Calculated properties

- Sr10Ge3Si3 (F222): GGA-PBEsol heat of formation -0.51 eV atom⁻¹
- SrCaFeBiO6 (F-43m): vdW-DF-cx (remark: doubtful: it includes the strain energy of another functional's geometry) heat of formation -2.07 eV atom⁻¹
- InGaAl2O6 (Cm): GGA-PBEsol (remark: doubtful: it includes the strain energy of another functional's geometry) heat of formation -2.33 eV atom⁻¹
- Hg3 Ni4 Sn3 (P2/m): LDA heat of formation -0.03 eV atom⁻¹
- CsGeBrI2 (P4/mmm): GGA-PBEsol heat of formation -1.11 eV atom⁻¹
- rocksalt AgCl (Fm-3m), relaxed from P21/m: r²SCAN (remark: doubtful: it includes the strain energy of another functional's geometry) heat of formation -0.62 eV atom⁻¹ [expt.: formation enthalpy = -126 kJ/mol (298 K)]
- Mo1 S2 Te2 W1 (Pm): LDA (remark: doubtful: it includes the strain energy of another functional's geometry) heat of formation -0.57 eV atom⁻¹
- Ge2 O8 Sc1 Ta1 (I-4): LDA (remark: doubtful: it includes the strain energy of another functional's geometry) heat of formation -2.90 eV atom⁻¹
- MgZn2O3 (P-3m1): SevenNet-l3i5 (machine-learned potential) heat of formation -1.77 eV atom⁻¹
- PdCuSn2 (Pnnm): GGA-PBE heat of formation -0.27 eV atom⁻¹
- Cu1 In1 Ni1 Pd1 (F-43m): GGA-PBE heat of formation -0.18 eV atom⁻¹
- Al1 Ga1 N2 (Cm), ordered Cm structure with 56% unlike-atom pairs: PBEsol+D3(BJ) (remark: doubtful: it includes the strain energy of another functional's geometry) heat of formation -1.04 eV atom⁻¹
- Ni2 Si4 Ti1 W1 (P2/m): GGA-PBEsol (remark: doubtful: it includes the strain energy of another functional's geometry) heat of formation -0.41 eV atom⁻¹
- As2 Ga2 In1 Sb1 (Imm2): r²SCAN heat of formation -0.33 eV atom⁻¹
- O4 P1 V1 (Cmmm): GGA-PBEsol (remark: not the ground state) heat of formation -2.10 eV atom⁻¹
- Cd1 Fe6 Ge6 (Cmcm): GGA-PBE heat of formation -0.03 eV atom⁻¹
- Co1 Mn1 Sn1 (P6_3/mmc): GGA-PBEsol heat of formation 0.01 eV atom⁻¹
- CdHg3I8 (P-42m): PBE+D3(BJ) heat of formation -0.63 eV atom⁻¹
- Ba1 F2 O2 Sn1 (R3m): GGA-PBEsol (remark: doubtful: it includes the strain energy of another functional's geometry) heat of formation -2.42 eV atom⁻¹
- Al3 La2 O9 Sc1 (Cmmm): GGA-PBE heat of formation -3.12 eV atom⁻¹
- Al1 As3 In3 Sb1 (Pmm2): PET-MAD-S 1.6 (machine-learned potential) heat of formation -0.36 eV atom⁻¹
- Ge1 Sn1 (P2/c): PET-MAD-S 1.6 (machine-learned potential) heat of formation 0.29 eV atom⁻¹
- Ag2 Nb1 Ni3 O8 (R-3m): PBE+U heat of formation -1.31 eV atom⁻¹
- Cd1 Cr4 Fe1 S8 (F-43m): GGA-PBE (remark: not the ground state; doubtful: it includes the strain energy of another functional's geometry) heat of formation -0.63 eV atom⁻¹